ZrIrRhIn (I-4m2, tetragonal) was studied in MACE-MPA-0 (machine-learned potential), where its V/N equals 17 Å³ per atom.
Within WC, TaWMo2As4 (Amm2, orthorhombic) is found to have a computed energy gap of 0.0 eV.
Within PBEsol, AuInTe4 (C2/m, monoclinic) is found to have a density of states N(E) averaged over approximately E_F ± 0.2 eV of 0.525 states/eV per atom.
Li2AcAlSe3S (Cm, monoclinic) was studied in r2SCAN, where its electron effective mass m* equals 0.74 m0.
InGaS2 (Pmn2_1, orthorhombic) was studied in LDA, where its electron effective mass m* equals 0.22 m0.
Within HSE06, CaAuLi (Imm2, orthorhombic) (at a pressure of 4.5 GPa) is found to have a density of states N(E) averaged over approximately E_F ± 0.2 eV of 0.380 states/eV per atom.
MgLa2TiO6 (R-3) was studied in HSE06, where its computed energy gap equals 5.0 eV.
Ir3Ge (I4/mcm, tetragonal) was studied in PET-MAD-S 1.6 (machine-learned potential), where its bulk modulus K equals 251 GPa.
ScAlN2 (Cm, monoclinic) (in the unit cell of ScGaN2) was studied in HSE06, where its computed energy gap equals 3.8 eV.
Within SG4, TiGeO4 (I-4m2, tetragonal) (-3.6% isotropic strain within the (110) plane) is found to have an ε(0) of 17.
α-CuInSe2 was studied in HSE06, where its computed energy gap equals 0.9 eV. Experimentally, it has a band gap of 1.04 eV (chalcopyrite).
Mg3Y2Hf (P4/mmm, tetragonal) was studied in MACE-MPA-0 (machine-learned potential), where its V/N equals 25 Å³ per atom.
W2SiGe (Cmmm) was studied in PBEsol, where its density of states N(E) averaged over approximately E_F ± 0.2 eV equals 0.666 states/eV per atom and its avg. Fermi velocity v_F equals 6.613 10⁵ m/s.
Within PBEsol, half-Heusler MgPtSn is found to have a bulk modulus K of 101 GPa.
Within HSE06, CaMgTe2 (R-3m, rhombohedral) is found to have a computed minimum vertical band gap of 3.127 eV.
SrCaO2 (P4/nmm) (2 + 2 superlattice) was studied in r2SCAN, where its formation energy per atom equals -3.1 eV atom⁻¹.
Within vdW-DF-C09, K4H2O2BrCl (Pm, monoclinic) (remark: doubtful) is found to have a hole effective mass (harmonic mean over directions) of 2.801 m0.
Ti6RhTe2 (P-62m, hexagonal) was studied in PET-OMat-S (machine-learned potential), where its minimum optical phonon frequency ω_min at the Γ point (imaginary modes negative) equals 89.04 cm⁻¹.
LaYGeMoO8 (I-4, tetragonal) was studied in r2SCAN (remark: doubtful), where its electron effective mass m* equals 2.82 m0.
Hg2Mg3S3Te2 (R3m, rhombohedral) was studied in HSE06, where its V/N equals 28 Å³ per atom.
Within r2SCAN, InGaAl3As5 (R3m) (remark: doubtful) is found to have a lattice thermal conductivity parallel to c (300 K) of 12.89 W/m·K.
Within PBEsol, half-Heusler ScPtSn is found to have a bulk modulus K of 120 GPa.
Within HISS+SOC, TiPdPtIn (F-43m, cubic) is found to have a V/N of 16 Å³ per atom.
Within PET-OMat-S (machine-learned potential), CoNi2Ga (P4/mmm, tetragonal) is found to have a V/N of 11 Å³ per atom.